Relaxed structures from a DFT study of Au on Si's site next to C on Si's site in Si (Fd-3m)

They can include metastable forms and reference structures, such as a clean host or a free molecule. Learned potentials proposed many of the starting structures, and made any amorphous part.

A periodic cell (AuCSi254, charge +1), relaxed in HSE06:
256
Lattice="-10.8781 10.8781 10.8781 10.8781 -10.8781 10.8781 10.8781 10.8781 -10.8781" pbc="T T T"
Si 9.517 9.515 -9.515
Si 8.16 10.878 -8.155
Si 14.952 6.802 -6.801
Si 6.813 9.518 -6.785
Si 12.234 9.514 -6.797
Si 10.879 5.442 -5.432
Si 8.179 8.158 -5.419
Si 5.45 10.88 -5.431
Si 4.082 4.081 -4.078
Si 9.515 4.079 -4.081
Si 14.957 4.09 -4.07
Si 6.805 6.795 -4.078
Si 12.245 6.803 -4.067
Si 4.083 9.523 -4.078
Si 6.815 12.244 -4.069
Si 9.558 9.514 -4.044
Si 10.879 2.728 -2.718
Si 8.169 5.443 -2.716
Si 13.605 5.458 -2.701
Si 5.441 8.157 -2.722
Si 10.939 8.169 -2.661
Si 2.72 10.882 -2.721
Si 8.183 10.874 -2.7
Si 5.44 13.619 -2.74
Si 4.082 1.359 -1.355
Si 14.952 1.359 -1.358
Si 6.805 4.081 -1.364
Si 12.245 4.092 -1.356
Si 17.686 4.062 -1.37
Si 4.083 6.799 -1.36
Si 9.538 6.807 -1.353
Si 1.361 9.524 -1.358
Si 6.802 9.519 -1.359
Si 4.081 12.253 -1.374
Si 20.394 1.356 -1.348
Si 1.364 4.083 -1.348
Si 0.001 -0.003 0.005
Si 5.447 0.004 0.003
Si 16.317 0.002 0
Si 2.723 2.719 0.005
Si 8.179 2.741 -0.001
Si 13.598 2.724 0.002
Si 19.036 2.715 0.006
Si 0.005 5.44 0.006
Si 5.441 5.437 -0.002
Si 10.939 5.499 0.01
Si 2.718 8.159 0
Si 8.162 8.157 -0.002
Si -0.004 10.879 0.002
Si 5.436 10.882 -0.009
Si 2.718 13.606 -0.011
Si 2.716 19.029 0.003
Si 12.355 6.886 1.345
Si 4.079 -1.359 1.359
Si 9.517 -1.355 1.356
Si 14.957 -1.36 1.36
Si 1.357 1.363 1.363
Si 6.813 1.374 1.358
Si 12.234 1.362 1.355
Si 17.674 1.359 1.365
Si 4.083 4.081 1.363
Si 9.558 4.116 1.355
Si 14.964 4.086 1.353
Si 1.361 6.802 1.365
Si 6.802 6.8 1.36
Si 4.08 9.519 1.36
Si 9.516 9.523 1.364
Si 1.358 12.242 1.355
Si 6.793 12.237 1.356
Si 4.075 14.959 1.356
Si 1.346 17.663 1.358
Si 5.439 -2.719 2.72
Si 10.879 -2.714 2.716
Si 16.326 -2.716 2.723
Si 2.719 0.001 2.721
Si 8.16 0.004 2.719
Si 13.597 0.003 2.72
Si -0.006 2.726 2.722
Si 5.45 2.728 2.721
Si 10.879 2.724 2.719
Si 16.315 2.724 2.719
Si 2.72 5.439 2.723
Si 13.602 5.445 2.715
Si 8.183 5.46 2.715
Si -0.004 8.161 2.719
Si 5.436 8.151 2.723
Si 10.935 8.205 2.691
Si 2.717 10.88 2.72
Si 8.151 10.88 2.721
Si -0.004 13.597 2.719
Si 5.434 13.597 2.716
Si 2.716 16.317 2.719
Si -0.008 19.026 2.721
Si 9.516 -4.067 4.075
Si 14.961 -4.073 4.078
Si 6.796 -1.354 4.077
Si 12.235 -1.355 4.082
Si -1.361 1.363 4.082
Si 4.084 1.364 4.081
Si 9.517 1.364 4.081
Si 14.962 1.362 4.083
Si 1.358 4.081 4.082
Si 6.815 4.091 4.084
Si 12.244 4.081 4.072
Si -1.372 6.803 4.072
Si 4.081 6.785 4.093
Si 9.553 6.829 4.079
Si 1.358 9.514 4.083
Si 6.794 9.516 4.078
Si -1.361 12.232 4.073
Si 4.075 12.241 4.082
Si 9.48 12.254 4.095
Si 1.357 14.959 4.081
Si 6.787 14.961 4.075
Si -1.371 17.661 4.084
Si 2.719 -2.717 5.442
Si 8.158 -2.713 5.434
Si 13.601 -2.714 5.437
Si 0.001 0 5.442
Si 5.437 0.001 5.442
Si 10.872 0.003 5.445
Si -2.722 2.728 5.438
Si 2.72 2.719 5.442
Si 8.156 2.719 5.446
Si 13.598 2.724 5.438
Si -0.008 5.442 5.438
Si 10.887 5.443 5.43
Si 2.718 8.148 5.447
Si -2.779 8.169 5.378
Si 8.165 8.163 5.433
Si -0.004 10.878 5.438
Si 5.434 10.875 5.437
Si -2.723 13.59 5.43
Si 2.717 13.604 5.445
Si 5.433 16.318 5.434
Si 10.864 -5.414 5.453
Si 5.44 5.419 5.46
Si 8.134 13.612 5.453
Si 9.515 -6.795 6.802
Si 6.808 -4.088 6.781
Si 12.242 -4.067 6.801
Si 4.086 -1.366 6.804
Si 9.509 -1.358 6.808
Si 1.366 1.354 6.8
Si 6.795 1.354 6.811
Si 12.236 1.364 6.8
Si 4.084 4.04 6.834
Si -1.359 4.079 6.802
Si 9.519 4.083 6.798
Si 14.962 4.115 6.759
Si -4.086 6.807 6.779
Si 1.354 6.783 6.809
Si 6.803 6.793 6.8
Si 12.238 6.828 6.764
Si -6.803 9.523 6.801
Si -1.395 9.514 6.759
Si 4.075 9.515 6.8
Si 9.517 9.516 6.8
Si -4.108 12.239 6.764
Si 1.356 12.241 6.8
Si 6.787 12.234 6.801
Si 5.458 -2.739 8.142
Si -2.723 5.443 8.148
Si 13.602 5.46 8.134
Si -0.021 8.158 8.138
Si -2.74 10.874 8.134
Si 10.864 -8.144 8.183
Si 8.16 -5.44 8.157
Si 13.592 -5.438 8.159
Si 10.883 -2.713 8.159
Si 2.723 -0.003 8.163
Si 8.14 -0.007 8.177
Si 0.008 2.711 8.162
Si 5.429 2.659 8.217
Si 10.87 2.719 8.16
Si 2.724 5.415 8.178
Si 8.155 5.429 8.162
Si -5.437 8.157 8.155
Si 5.441 8.157 8.156
Si 10.884 8.163 8.152
Si -8.16 10.88 8.166
Si 2.716 10.878 8.157
Si 8.158 10.884 8.159
Si -5.443 13.592 8.152
Si 5.433 13.593 8.159
Si 4.109 -4.064 9.533
Si 9.536 -4.088 9.509
Si 6.784 -1.389 9.533
Si -1.325 1.361 9.547
Si 9.506 1.353 9.522
Si 1.359 4.045 9.547
Si -4.075 4.081 9.512
Si 6.792 4.06 9.525
Si 12.233 4.091 9.502
Si -6.799 6.8 9.515
Si -1.361 6.795 9.512
Si 4.079 6.796 9.519
Si 9.517 6.793 9.514
Si -9.517 9.516 9.523
Si -4.08 9.519 9.515
Si 1.346 9.518 9.504
Si 6.799 9.515 9.518
Si -1.371 12.244 9.502
Si 1.476 -1.374 9.604
Si 4.093 1.244 9.604
Si 5.459 -5.455 10.858
Si 8.175 -2.738 10.858
Si 0.057 -0.028 10.923
Si -2.714 2.714 10.881
Si 2.748 2.663 10.923
Si 8.099 2.659 10.888
Si -5.437 5.437 10.876
Si 0.006 5.434 10.881
Si 5.441 5.436 10.876
Si 10.857 5.419 10.877
Si -2.717 8.157 10.876
Si 2.716 8.162 10.869
Si 8.161 8.157 10.876
Si -0.008 10.88 10.867
Si 2.999 -2.583 11.014
Si 5.302 -0.279 11.014
C 4.251 -1.531 12.065
Si 9.508 -6.789 12.238
Si 6.784 -4.064 12.208
Si 9.512 -1.366 12.231
Si 6.713 1.244 12.223
Si 9.483 4.04 12.233
Si -1.361 4.081 12.234
Si 4.075 4.083 12.242
Si -4.079 6.799 12.234
Si 1.361 6.805 12.234
Si 6.798 6.796 12.238
Si 1.355 1.364 12.343
Si 5.302 -2.582 13.318
Au 2.986 -0.265 13.332
Si 8.14 -5.42 13.589
Si 8.153 -0.003 13.594
Si -0.013 2.733 13.649
Si 5.394 2.663 13.569
Si -2.72 5.44 13.603
Si 2.718 5.447 13.599
Si 8.138 5.415 13.593
Si 4.093 -3.993 14.841
Si 6.713 -1.373 14.84
Si 6.795 -6.786 14.95
Si 1.356 -1.251 14.961
Si 3.973 1.365 14.962
Si 6.77 4.045 14.958
Si 1.344 4.118 14.973
Si 5.429 -5.379 16.256
Si 2.748 -2.673 16.26
Si 5.394 -0.028 16.26
Si -0.014 0.052 16.331
Si 2.668 2.734 16.331
Si 5.435 5.434 16.311
Si 1.344 1.376 17.716

A periodic cell (AuCSi254, net moment 1 μB), relaxed in HSE06:
256
Lattice="-10.8781 10.8781 10.8781 10.8781 -10.8781 10.8781 10.8781 10.8781 -10.8781" pbc="T T T"
Si 9.521 6.796 -6.796
Si 6.802 9.518 -6.798
Si 9.518 12.235 -6.802
Si 6.802 14.948 -6.784
Si 10.883 5.442 -5.429
Si 8.163 8.158 -5.435
Si 10.876 10.877 -5.443
Si 8.163 13.591 -5.434
Si 6.8 6.794 -4.081
Si 12.242 6.807 -4.061
Si 9.526 9.519 -4.07
Si 6.793 12.236 -4.081
Si 14.954 4.124 -4.036
Si 10.884 2.732 -2.714
Si 16.318 2.758 -2.685
Si 8.165 5.439 -2.72
Si 5.439 8.156 -2.724
Si 10.893 8.168 -2.699
Si 8.151 10.877 -2.723
Si 5.437 13.602 -2.724
Si 13.611 5.506 -2.649
Si 14.957 1.373 -1.352
Si 6.801 4.061 -1.385
Si 4.08 6.783 -1.377
Si 9.526 6.804 -1.357
Si 1.365 9.519 -1.364
Si 6.796 9.516 -1.36
Si 4.079 12.241 -1.362
Si 9.499 12.248 -1.369
Si 6.793 14.96 -1.358
Si 4.074 17.679 -1.364
Si 12.244 4.101 -1.349
Si 5.442 0.005 -0.004
Si 10.877 0.005 -0.003
Si 16.321 0.004 -0.004
Si 2.721 2.717 -0.009
Si 8.176 2.737 -0.004
Si 13.602 2.737 0.008
Si 0.001 5.444 0
Si 5.442 5.426 -0.016
Si 10.932 5.501 0.013
Si 2.726 8.154 -0.01
Si 8.159 8.16 0.001
Si 0.012 10.884 -0.006
Si 5.439 10.88 -0.001
Si 2.721 13.604 -0.003
Si 8.151 13.603 0.001
Si 2.71 19.034 -0.003
Si 9.519 -1.356 1.36
Si 14.957 -1.356 1.361
Si 1.361 1.36 1.355
Si 6.81 1.369 1.355
Si 12.237 1.369 1.36
Si 17.674 1.365 1.36
Si -1.357 4.087 1.361
Si 4.084 4.075 1.353
Si 9.548 4.114 1.354
Si 14.955 4.102 1.379
Si 1.369 6.8 1.356
Si 6.799 6.793 1.353
Si 12.317 6.902 1.358
Si -1.338 9.526 1.355
Si 4.081 9.519 1.36
Si 9.52 9.524 1.355
Si 1.366 12.243 1.359
Si 6.796 12.239 1.363
Si 4.079 14.962 1.361
Si 1.346 17.665 1.356
Si 5.439 -2.72 2.72
Si 10.876 -2.719 2.722
Si 16.317 -2.72 2.721
Si 2.72 -0.001 2.719
Si 8.158 0.002 2.72
Si 13.588 0.002 2.723
Si 19.036 0.001 2.715
Si 0.002 2.722 2.722
Si 5.442 2.717 2.718
Si 10.876 2.727 2.72
Si 16.316 2.726 2.722
Si 2.728 5.438 2.715
Si 8.158 5.438 2.719
Si 13.599 5.472 2.726
Si 0.013 8.16 2.719
Si 5.441 8.158 2.721
Si 10.877 8.16 2.719
Si 2.726 10.889 2.725
Si 8.159 10.879 2.719
Si -0.005 13.594 2.717
Si 5.439 13.603 2.723
Si -2.721 16.312 2.721
Si 2.715 16.318 2.721
Si -0.001 19.035 2.719
Si -2.702 5.441 2.764
Si 4.077 -4.078 4.083
Si 9.52 -4.082 4.083
Si 1.361 -1.363 4.08
Si 6.798 -1.361 4.083
Si 12.223 -1.356 4.092
Si 4.085 1.354 4.079
Si 9.514 1.363 4.084
Si 14.952 1.364 4.078
Si 1.375 4.074 4.076
Si 6.8 4.075 4.082
Si 12.234 4.092 4.078
Si -1.312 6.783 4.097
Si 4.084 6.795 4.083
Si 9.514 6.802 4.076
Si 1.369 9.523 4.079
Si 6.799 9.526 4.085
Si -1.366 12.229 4.073
Si 4.08 12.256 4.096
Si 1.356 14.959 4.085
Si 5.439 -5.434 5.447
Si 2.72 -2.717 5.446
Si 8.157 -2.721 5.446
Si 13.592 -2.72 5.44
Si 5.437 -0.006 5.447
Si 16.314 0.001 5.434
Si 2.727 2.716 5.437
Si 8.151 2.712 5.45
Si 13.591 2.727 5.436
Si 5.44 5.431 5.447
Si 10.868 5.44 5.439
Si -2.703 8.118 5.435
Si 2.727 8.164 5.44
Si 8.159 8.159 5.44
Si 0.001 10.88 5.434
Si -2.723 13.589 5.429
Si 10.854 -0.001 5.461
Si 0.031 5.425 5.453
Si 5.442 10.895 5.452
Si 2.723 13.624 5.464
Si -4.084 12.188 6.74
Si 9.516 -6.796 6.805
Si 6.793 -4.072 6.807
Si 12.232 -4.084 6.799
Si 4.072 -1.355 6.813
Si 9.48 -1.356 6.836
Si 14.957 -1.36 6.795
Si 1.352 1.366 6.788
Si 6.79 1.352 6.816
Si 12.23 1.363 6.8
Si -1.357 4.079 6.799
Si 4.081 4.067 6.812
Si 9.512 4.077 6.801
Si 14.954 4.086 6.792
Si -4.077 6.786 6.805
Si 1.375 6.802 6.804
Si 6.8 6.797 6.803
Si 12.237 6.801 6.782
Si -1.357 9.518 6.79
Si 4.084 9.525 6.804
Si 9.548 9.525 6.764
Si 1.359 12.247 6.802
Si 6.801 12.263 6.818
Si -1.362 14.953 6.797
Si 13.601 -5.464 8.133
Si 10.878 8.159 8.149
Si -2.724 10.872 8.144
Si 8.177 10.883 8.142
Si -5.439 13.565 8.12
Si 8.155 -5.428 8.169
Si 5.437 -2.716 8.174
Si 10.871 -2.717 8.166
Si 2.7 0.016 8.153
Si 8.096 -0.014 8.224
Si 13.599 0.003 8.153
Si -0.003 2.722 8.157
Si 5.428 2.696 8.183
Si 10.865 2.715 8.164
Si -2.716 5.436 8.164
Si 2.727 5.442 8.163
Si 8.152 5.429 8.166
Si 13.592 5.443 8.151
Si -5.44 8.156 8.151
Si 0.002 8.157 8.156
Si 5.442 8.16 8.161
Si 2.721 10.887 8.161
Si 9.518 -9.509 9.515
Si 12.237 -6.802 9.51
Si 9.508 -4.072 9.532
Si 1.372 -1.338 9.542
Si 4.059 1.334 9.546
Si 9.501 1.352 9.527
Si 1.352 4.092 9.512
Si 6.79 4.064 9.527
Si 12.23 4.079 9.515
Si -1.361 6.803 9.52
Si 4.085 6.799 9.525
Si 9.516 6.795 9.514
Si -4.082 9.518 9.513
Si 1.361 9.523 9.518
Si 6.81 9.524 9.509
Si -6.799 12.231 9.505
Si -1.361 12.242 9.509
Si 6.793 -6.741 9.57
Si 4.068 -3.96 9.621
Si 6.691 -1.353 9.616
Si 8.154 -8.144 10.885
Si 8.144 -2.696 10.904
Si -0.02 0.019 10.86
Si 2.7 2.726 10.863
Si 8.097 2.656 10.892
Si -5.443 5.445 10.876
Si -0.003 5.444 10.879
Si 5.437 5.433 10.885
Si 10.855 5.418 10.879
Si -2.721 8.163 10.877
Si 2.72 8.159 10.88
Si 8.159 8.158 10.876
Si 5.427 -5.346 10.964
Si 2.85 -2.444 11.033
Si 5.161 -0.156 11.037
C 3.886 -1.185 12.066
Si 1.372 1.338 12.216
Si 6.693 1.265 12.232
Si 9.481 4.043 12.235
Si -1.353 4.071 12.237
Si 4.072 4.067 12.234
Si -4.077 6.799 12.238
Si 1.36 6.799 12.241
Si 6.799 6.796 12.239
Si -6.8 9.517 12.234
Si 9.519 9.518 12.234
Si 6.844 -4.009 12.359
Au 5.209 -2.449 13.325
Si 2.849 -0.151 13.324
Si 8.149 -0.019 13.576
Si 0.014 2.701 13.589
Si 5.437 2.706 13.594
Si -2.715 5.436 13.599
Si 2.72 5.433 13.596
Si 4.068 1.259 14.839
Si 4.12 -4.063 14.932
Si 6.848 -1.474 14.881
Si 1.439 -1.357 14.854
Si -1.352 1.357 14.953
Si -4.078 4.082 14.963
Si 1.364 4.062 14.95
Si 6.794 4.072 14.951
Si 4.076 6.796 14.957
Si 5.43 -0.083 16.222
Si 5.442 -5.429 16.306
Si 2.726 -2.726 16.278
Si 0.054 -0.012 16.256
Si -2.714 2.72 16.319
Si 2.732 2.651 16.251
Si 0.004 5.429 16.316
Si 5.439 5.432 16.313
Si 4.075 4.037 17.633
Si 4.079 -1.379 17.651
Si 1.366 1.349 17.655
Si 2.725 -0.008 19.018
Si 0.005 2.715 19.025
Si 1.36 -1.36 20.386
Si -0.001 0.003 21.751

A periodic cell (AuCSi254, charge -1), relaxed in r2SCAN:
256
Lattice="-10.8885 10.8885 10.8885 10.8885 -10.8885 10.8885 10.8885 10.8885 -10.8885" pbc="T T T"
Si 10.895 8.165 -8.167
Si 8.171 10.884 -8.171
Si 9.536 6.806 -6.8
Si 6.812 9.525 -6.803
Si 9.533 12.241 -6.806
Si 6.807 14.949 -6.787
Si 10.903 5.455 -5.429
Si 8.176 8.167 -5.436
Si 8.172 13.595 -5.439
Si 9.531 4.09 -4.079
Si 6.808 6.804 -4.082
Si 12.261 6.816 -4.056
Si 9.541 9.526 -4.068
Si 6.803 12.241 -4.082
Si 14.971 4.128 -4.034
Si 10.897 2.737 -2.715
Si 16.335 2.745 -2.696
Si 8.175 5.451 -2.716
Si 5.444 8.164 -2.722
Si 10.912 8.18 -2.691
Si 2.72 10.886 -2.722
Si 8.163 10.885 -2.721
Si 5.44 13.614 -2.734
Si 13.63 5.513 -2.639
Si 14.972 1.362 -1.357
Si 6.807 4.074 -1.378
Si 4.082 6.792 -1.373
Si 9.538 6.812 -1.353
Si 1.361 9.528 -1.358
Si 6.805 9.524 -1.357
Si 4.084 12.252 -1.366
Si 9.515 12.257 -1.367
Si 12.256 4.102 -1.346
Si 2.726 2.714 -0.014
Si 8.183 2.739 -0.004
Si 13.61 2.72 0.004
Si -0.004 5.448 0.006
Si 5.447 5.436 -0.009
Si 10.942 5.505 0.017
Si 2.725 8.161 -0.004
Si 8.17 8.169 0.006
Si 0.004 10.891 0.004
Si 5.444 10.891 0
Si 2.725 13.617 -0.006
Si 2.72 19.052 -0.013
Si 14.97 -1.361 1.363
Si 1.366 1.357 1.355
Si 6.813 1.367 1.353
Si 12.24 1.357 1.361
Si 17.693 1.359 1.363
Si -1.361 4.084 1.367
Si 4.086 4.075 1.354
Si 9.554 4.111 1.357
Si 14.951 4.081 1.377
Si 1.365 6.807 1.363
Si 6.807 6.801 1.359
Si 12.331 6.889 1.374
Si -1.357 9.549 1.377
Si 4.084 9.529 1.363
Si 9.535 9.534 1.36
Si 1.366 12.26 1.361
Si 6.805 12.256 1.361
Si 4.086 14.979 1.357
Si 1.356 17.687 1.353
Si -1.352 20.414 1.354
Si 5.445 -2.722 2.721
Si 10.881 -2.723 2.724
Si 16.334 -2.723 2.724
Si 2.726 -0.003 2.721
Si 8.152 -0.012 2.722
Si 13.599 -0.004 2.728
Si 0.004 2.719 2.723
Si 5.446 2.717 2.721
Si 10.857 2.695 2.722
Si 16.329 2.719 2.724
Si 2.727 5.44 2.717
Si 8.168 5.441 2.725
Si 13.556 5.403 2.741
Si 0.004 8.171 2.724
Si 5.446 8.166 2.724
Si 10.892 8.166 2.723
Si -2.681 10.943 2.74
Si 2.727 10.901 2.728
Si 8.169 10.893 2.72
Si 0.027 13.643 2.722
Si 5.445 13.619 2.724
Si -2.718 16.332 2.725
Si 2.735 16.348 2.722
Si -2.711 5.434 2.769
Si 15.003 6.756 3.927
Si 4.09 -4.075 4.091
Si 9.524 -4.084 4.09
Si 14.966 -4.084 4.085
Si 1.368 -1.365 4.087
Si 6.798 -1.367 4.091
Si 12.23 -1.361 4.098
Si 9.502 1.342 4.089
Si 4.088 1.354 4.087
Si 14.964 1.357 4.084
Si 12.205 4.044 4.081
Si 1.371 4.078 4.083
Si 6.806 4.075 4.088
Si -1.337 6.804 4.101
Si 4.087 6.8 4.085
Si 9.527 6.806 4.081
Si 1.366 9.535 4.084
Si 6.807 9.534 4.085
Si -1.322 12.295 4.081
Si 4.084 12.27 4.098
Si 1.38 14.997 4.089
Si 0.005 -0.004 5.446
Si 16.33 -0.004 5.441
Si 2.727 2.718 5.446
Si 13.598 2.717 5.443
Si 0.017 5.439 5.449
Si 10.881 5.436 5.442
Si 16.311 5.457 5.394
Si -2.734 8.188 5.393
Si 2.726 8.17 5.441
Si 8.169 8.167 5.442
Si 0.006 10.902 5.443
Si -2.713 13.619 5.441
Si -5.444 16.331 5.442
Si 5.448 -5.437 5.459
Si 2.73 -2.718 5.46
Si 8.16 -2.725 5.459
Si 13.6 -2.724 5.451
Si 5.441 -0.007 5.459
Si 10.857 -0.008 5.472
Si 8.156 2.709 5.46
Si 5.445 5.435 5.452
Si 5.447 10.901 5.451
Si 2.73 13.642 5.472
Si 9.523 -6.8 6.818
Si 6.799 -4.076 6.827
Si 12.235 -4.085 6.817
Si 4.08 -1.357 6.833
Si 14.97 -1.364 6.805
Si 1.36 1.363 6.806
Si 6.795 1.35 6.833
Si 12.239 1.356 6.811
Si -1.361 4.083 6.801
Si 4.085 4.07 6.821
Si 9.521 4.08 6.809
Si 14.973 4.089 6.783
Si -4.089 6.811 6.757
Si 1.37 6.809 6.806
Si 6.808 6.804 6.807
Si 12.277 6.809 6.756
Si -1.367 9.527 6.782
Si 4.087 9.53 6.805
Si 9.563 9.533 6.766
Si -4.086 12.222 6.756
Si 1.366 12.261 6.811
Si 6.808 12.266 6.817
Si 9.483 -1.36 6.854
Si 13.611 -5.466 8.146
Si 13.609 5.445 8.146
Si -2.733 5.456 8.14
Si -5.442 8.165 8.134
Si 10.907 8.161 8.135
Si -2.723 10.89 8.146
Si 8.188 10.889 8.146
Si -5.437 13.592 8.135
Si 8.159 -5.436 8.191
Si 5.443 -2.72 8.201
Si 10.868 -2.723 8.191
Si 2.71 0.013 8.181
Si 8.098 -0.018 8.249
Si -0.004 2.727 8.164
Si 5.432 2.7 8.198
Si 10.874 2.715 8.174
Si 2.726 5.449 8.167
Si 8.161 5.436 8.172
Si -0.003 8.172 8.154
Si 5.447 8.167 8.166
Si 2.725 10.892 8.167
Si 9.53 -9.523 9.523
Si 12.246 -6.807 9.523
Si 9.509 1.355 9.543
Si -4.087 4.092 9.512
Si 1.354 4.096 9.522
Si 6.799 4.073 9.536
Si 12.246 4.085 9.518
Si -6.805 6.809 9.507
Si -1.37 6.81 9.512
Si 4.087 6.806 9.531
Si 9.537 6.805 9.511
Si -4.087 9.528 9.507
Si 1.359 9.527 9.523
Si 6.819 9.529 9.516
Si -6.803 12.239 9.501
Si -1.362 12.253 9.518
Si 6.793 -6.771 9.573
Si 9.496 -4.07 9.571
Si 1.391 -1.353 9.573
Si 4.076 1.332 9.574
Si 4.082 -3.972 9.654
Si 6.696 -1.358 9.654
Si 8.164 -8.161 10.894
Si -0.009 0.018 10.876
Si -2.73 2.733 10.881
Si 2.705 2.732 10.876
Si 8.107 2.67 10.906
Si 5.442 5.441 10.895
Si 10.873 5.429 10.884
Si -5.447 5.451 10.877
Si -0.01 5.453 10.881
Si -2.728 8.169 10.877
Si 2.72 8.167 10.888
Si 8.175 8.164 10.879
Si -5.44 10.891 10.875
Si -0.006 10.887 10.882
Si 5.45 10.886 10.884
Si 5.436 -5.391 10.974
Si 8.117 -2.712 10.971
Si 2.875 -2.454 11.088
Si 5.177 -0.153 11.088
C 3.885 -1.163 12.099
Si 1.376 1.347 12.236
Si -1.357 4.08 12.246
Si 4.077 4.077 12.249
Si 9.5 4.058 12.246
Si -4.083 6.805 12.244
Si 1.356 6.807 12.249
Si 6.811 6.805 12.248
Si -6.803 9.526 12.241
Si -1.368 9.525 12.245
Si 6.722 1.28 12.263
Si 6.789 -4.06 12.401
Si 2.858 -0.135 13.35
Au 5.228 -2.506 13.359
Si 0.012 2.711 13.6
Si 5.446 2.719 13.611
Si -2.721 5.444 13.611
Si 2.719 5.442 13.608
Si 6.855 -1.393 14.815
Si 1.45 -1.36 14.868
Si 4.084 1.272 14.868
Si -1.35 1.361 14.967
Si -4.081 4.087 14.979
Si 1.362 4.072 14.967
Si 6.805 4.084 14.969
Si 2.776 -2.756 16.233
Si 5.48 -0.053 16.232
Si 0.06 -0.013 16.267
Si -2.714 2.723 16.336
Si 2.737 2.662 16.267
Si 0 5.437 16.336
Si 4.105 -1.381 17.621
Si 1.371 1.352 17.669
Si 4.079 4.048 17.655
Si 2.743 -0.02 19.009
Si 0.008 2.715 19.043
Si 1.372 -1.362 20.389
Si 0.009 -0.003 21.763
